Calculated properties

Formula; Case; Method; Remark; Result
amorphous InGaZnO_x (In/Ga/Zn molar ratio 4/2/3); O atom (bonded to 2 In and 1 Zn at 1.89 to 2.05 Å) (the higher in coupling of 2 such), melt-quench model no. 3, without defects; r2SCAN; "such values missed their lab check; a learned potential made the glass"; "¹⁷O NMR quadrupolar coupling parameter C_Q 5.65 MHz; asymmetry ηQ of the quadrupole coupling tensor 0.79"
amorphous InGaZnO4 with a low mass density of 5.24 g cm⁻³; "O atom (bonded to 1 Ga and 2 Zn; 2.76 Å from the defect) at an O vacancy (charge +2; the missing O was bonded to 1 In and 3 Zn; nearest metals In at 2.2 Å, Zn at 2.3 Å, Zn at 2.4 Å, Zn at 2.5 Å and Ga at 3.6 Å)"; HSE06 on r²SCAN geometries; "such values missed their lab check; a learned potential made the glass; includes a lasting rearrangement of the glass"; ¹⁷O NMR quadrupolar coupling parameter C_Q 6.16 MHz
amorphous In-Ga-Zn oxide (In:Ga:Zn = 1:1:4); "O atom (neighbours Ga at 1.82 Å (which has 4 O), Zn at 1.98 Å (4 O), Zn at 1.99 Å (4 O); 2.93 Å from the defect) at an O vacancy holding one H (charge -1; as H on metal; the missing O was bonded to 1 In, 1 Ga and 2 Zn; nearest metals Zn at 1.6 Å, In at 1.6 Å, Zn at 2.1 Å, Zn at 2.4 Å and Ga at 2.9 Å)"; r2SCAN; "such values missed their lab check; a learned potential made the glass; it may ionize in a larger cell; metals trap two of the electrons, and in HSE06 such forms are almost never as stable as charge +1; the sign means little, as η is near 1"; "¹⁷O NMR quadrupolar coupling parameter C_Q -3.50 MHz; asymmetry ηQ of the quadrupole coupling tensor 0.96"
amorphous InGaZnO_x (In/Ga/Zn molar ratio 3/1/1); "O atom (bonded to 3 In and 1 Ga; 1.86 Å from the defect) at an O vacancy (charge +2; the missing O was bonded to 2 In and 1 Ga; nearest metals Ga at 1.9 Å, In at 2.2 Å, In at 2.2 Å, In at 3.4 Å and In at 3.8 Å)"; HSE06 on r²SCAN geometries; "such values missed their lab check; a learned potential made the glass; includes a lasting rearrangement of the glass"; ¹⁷O NMR quadrupolar coupling parameter C_Q 3.36 MHz
amorphous In-Zn mixed oxide with a molar In-to-Zn ratio of 1:2; "O atom (neighbours Zn at 1.95 Å (which has 4 O), Zn at 2.12 Å (5 O), In at 2.16 Å (5 O), In at 2.17 Å (5 O); 3.87 Å from the defect) at interstitial H (charge -1; as H on metal; nearest metals Zn at 1.6 Å, In at 2.0 Å, Zn at 2.3 Å, Zn at 2.8 Å and In at 3.3 Å)"; LAK on r²SCAN geometries; "such values missed their lab check; a learned potential made the glass; usually not the lowest form at this charge"; "¹⁷O NMR quadrupolar coupling parameter C_Q 1.78 MHz; asymmetry ηQ of the quadrupole coupling tensor 0.44"
amorphous InGaZnO_x (In/Ga/Zn molar ratio 1/3/2); O atom (bonded to 2 In, 1 Ga and 1 Zn at 1.83 to 2.32 Å), melt-quench model no. 3, without defects; HSE06 on r²SCAN geometries; "such values missed their lab check; a learned potential made the glass; the sign means little, as η is near 1"; ¹⁷O NMR quadrupolar coupling parameter C_Q 3.82 MHz
amorphous InGaZnO_x (In/Ga/Zn molar ratio 2/2/1); "O atom (bonded to 2 In and 1 Ga; 3.40 Å from the defect) at interstitial H (charge -1; as H on metal; nearest metals In at 1.8 Å, In at 2.1 Å, Ga at 3.3 Å, Zn at 3.4 Å and In at 3.6 Å)"; LAK on r²SCAN geometries; "such values missed their lab check; a learned potential made the glass; usually not the lowest form at this charge"; ¹⁷O NMR quadrupolar coupling parameter C_Q 5.22 MHz
amorphous In-Ga mixed oxide with a molar In-to-Ga ratio of 1:5; "O atom (bonded to 3 In and 1 Ga; 3.05 Å from the defect) at interstitial H (charge -1; as H on metal; nearest metals Ga at 1.6 Å, In at 2.5 Å, Ga at 3.0 Å, Ga at 3.2 Å and Ga at 3.5 Å)"; LAK on r²SCAN geometries; "such values missed their lab check; a learned potential made the glass; usually not the lowest form at this charge"; ¹⁷O NMR quadrupolar coupling parameter C_Q 2.23 MHz
amorphous In-Zn oxide (In:Zn = 1:3); "O atom (neighbours Zn at 1.94 Å (which has 4 O), Zn at 1.96 Å (3 O), Zn at 2.16 Å (5 O), In at 2.27 Å (6 O); 2.52 Å from the defect) at an O vacancy (charge +2; the missing O was bonded to 1 In and 3 Zn; nearest metals Zn at 2.1 Å, In at 2.2 Å, Zn at 2.3 Å, Zn at 2.4 Å and In at 3.4 Å)"; HSE06 on r²SCAN geometries; "such values missed their lab check; a learned potential made the glass; includes a lasting rearrangement of the glass"; "¹⁷O NMR quadrupolar coupling parameter C_Q 3.73 MHz; asymmetry ηQ of the quadrupole coupling tensor 0.59"
amorphous InGaZnO_x (In/Ga/Zn molar ratio 1/1/2); "O atom (bonded to 2 In and 1 Zn; 3.18 Å from the defect) at interstitial H (charge -1; as a hydroxyl; nearest metals Zn at 2.4 Å, Zn at 2.4 Å, Zn at 2.5 Å, Ga at 2.8 Å and In at 3.0 Å)"; LAK on r²SCAN geometries; "such values missed their lab check; a learned potential made the glass; it may ionize in a larger cell; metals trap two of the electrons, and in HSE06 such forms are almost never as stable as charge +1"; ¹⁷O NMR quadrupolar coupling parameter C_Q 4.91 MHz
amorphous InGaZnO_x (In/Ga/Zn molar ratio 2/1/1); "O atom (bonded to 2 In, 1 Ga and 1 Zn; 2.53 Å from the defect) at an O vacancy (charge 0; the missing O was bonded to 3 In and 1 Ga; nearest metals In at 1.5 Å, In at 1.9 Å, Ga at 2.4 Å, In at 2.8 Å and Zn at 3.2 Å)"; LAK on r²SCAN geometries; "such values missed their lab check; a learned potential made the glass; includes a lasting rearrangement of the glass"; ¹⁷O NMR quadrupolar coupling parameter C_Q -2.72 MHz
amorphous InGaZnO_x (In/Ga/Zn molar ratio 3/1/2); "O atom (bonded to 2 In and 1 Zn; to 1 In, 1 Ga and 1 Zn without the defect; 2.08 Å from the defect) at interstitial H (charge -1; as a hydroxyl; nearest metals Ga at 2.3 Å, In at 2.7 Å, In at 2.7 Å, Zn at 3.1 Å and In at 3.2 Å)"; HSE06 on r²SCAN geometries; "such values missed their lab check; a learned potential made the glass; metals trap two of the electrons, and in HSE06 such forms are almost never as stable as charge +1; includes a lasting rearrangement of the glass"; ¹⁷O NMR quadrupolar coupling parameter C_Q 4.65 MHz
amorphous In-Ga oxide (In:Ga = 3:1); O atom (bonded to 2 In and 1 Ga at 1.91 to 2.19 Å), defect-free, quenched sample 1; HSE06 on r²SCAN geometries; "such values missed their lab check; a learned potential made the glass; the sign means little, as η is near 1"; ¹⁷O NMR quadrupolar coupling parameter C_Q -4.11 MHz
amorphous InGaZnO_x (In/Ga/Zn molar ratio 10/1/1); "O atom (bonded to 4 In; 3.94 Å from the defect) at an O vacancy holding one H (charge +1; as H on metal; the missing O was bonded to 4 In; nearest metals In at 2.0 Å, In at 2.3 Å, In at 2.6 Å, In at 2.7 Å and Ga at 3.4 Å)"; r2SCAN; "such values missed their lab check; a learned potential made the glass"; "¹⁷O NMR quadrupolar coupling parameter C_Q 2.41 MHz; asymmetry ηQ of the quadrupole coupling tensor 0.84"
In2O3 in the amorphous state; "O atom (bonded to 4 In; 3.98 Å from the defect) at interstitial H (charge +1; as a hydroxyl; nearest metals In at 2.7 Å, In at 2.8 Å, In at 3.1 Å, In at 3.2 Å and In at 3.2 Å)"; LAK on r²SCAN geometries; "such values missed their lab check; a learned potential made the glass; includes a lasting rearrangement of the glass"; ¹⁷O NMR quadrupolar coupling parameter C_Q -1.95 MHz
amorphous In-Ga mixed oxide with a molar In-to-Ga ratio of 2:1; "O atom (bonded to 2 In and 1 Ga; 3.67 Å from the defect) at interstitial H (charge +1; as a hydroxyl; nearest metals Ga at 2.4 Å, In at 2.4 Å, Ga at 2.6 Å, Ga at 2.6 Å and In at 2.8 Å)"; r2SCAN; "such values missed their lab check; a learned potential made the glass; includes a lasting rearrangement of the glass"; "¹⁷O NMR quadrupolar coupling parameter C_Q 5.55 MHz; asymmetry ηQ of the quadrupole coupling tensor 0.19"
amorphous In-Zn mixed oxide with a molar In-to-Zn ratio of 1:1; "O atom (bonded to 3 In and 1 Zn; 2.79 Å from the defect) at an O vacancy holding one H (charge +1; as H on metal; the missing O was bonded to 1 In and 3 Zn; nearest metals Zn at 1.9 Å, Zn at 2.0 Å, Zn at 2.2 Å, In at 2.4 Å and Zn at 3.0 Å)"; LAK on r²SCAN geometries; "such values missed their lab check; a learned potential made the glass; the sign means little, as η is near 1"; ¹⁷O NMR quadrupolar coupling parameter C_Q 2.30 MHz
amorphous InGaZnO_x (In/Ga/Zn molar ratio 5/1/3); O atom (bonded to 4 Zn at 1.92 to 2.03 Å), melt-quench model no. 4, without defects; r²SCAN with semicore states; "such values missed their lab check; a learned potential made the glass"; ¹⁷O NMR quadrupolar coupling parameter C_Q 1.66 MHz
amorphous Ga-Zn mixed oxide with a molar Ga-to-Zn ratio of 1:1; "O atom (bonded to 3 Zn; 3.20 Å from the defect) at an O vacancy (charge 0; the missing O was bonded to 1 Ga and 3 Zn; nearest metals Zn at 1.5 Å, Ga at 1.7 Å, Zn at 1.8 Å, Zn at 2.5 Å and Ga at 3.3 Å)"; HSE06 on r²SCAN geometries; "such values missed their lab check; a learned potential made the glass"; ¹⁷O NMR quadrupolar coupling parameter C_Q 4.71 MHz
Ga2O3 in the amorphous state; "O atom (bonded to 3 Ga; 3.75 Å from the defect) at interstitial H (charge -1; as H on metal; nearest metals Ga at 1.5 Å, Ga at 2.9 Å, Ga at 2.9 Å, Ga at 3.0 Å and Ga at 3.0 Å)"; LAK on r²SCAN geometries; "such values missed their lab check; a learned potential made the glass; usually not the lowest form at this charge; includes a lasting rearrangement of the glass"; ¹⁷O NMR quadrupolar coupling parameter C_Q 5.49 MHz
amorphous In-Ga oxide (In:Ga = 1:2); "O atom (bonded to 1 In and 2 Ga; 3.56 Å from the defect) at interstitial H (charge -1; as a hydroxyl; nearest metals In at 2.4 Å, In at 2.7 Å, In at 2.7 Å, In at 2.8 Å and In at 3.0 Å)"; HSE06 on r²SCAN geometries; "such values missed their lab check; a learned potential made the glass; it may ionize in a larger cell; metals trap two of the electrons, and in HSE06 such forms are almost never as stable as charge +1; includes a lasting rearrangement of the glass"; ¹⁷O NMR quadrupolar coupling parameter C_Q 5.59 MHz